Computed values

Compound; Space group; Theory; Volume [A^3/atom]
Mg2Cd2S3Se; Pmm2; WC; 24.4
Si2CP4; Aea2; PET-OMat-S (machine-learned potential); 20.8